| crystal | symmetry | functional | shear modulus [GPa] | E [GPa] |
|---|---|---|---|---|
| Ge₂N₃H | P3̄ | DFT-r2SCAN | 42 | 109 |
| Hf₃O₂ | R3̄c | DFT-r2SCAN | 119 | 298 |
| CoRuSiP | Pmn2₁ | DFT-r2SCAN | 126 | 318 |
| CaRuO₄ | Pbcn | DFT-r2SCAN | 22 | 61 |
| Li₄Ag₂PoTe₂ | P3̄m1 | r2SCAN+D4 | 13 | 35 |
| KAuH₃ | I4/mmm | r2SCAN+rVV10 | 15 | 37 |
| Co₂Fe₄TeSe₅ | Pmm2 | DFT-r2SCAN | 13 | 32 |
| CdHf₃N₄ | Pm3̄m | DFT-r2SCAN | 152 | 379 |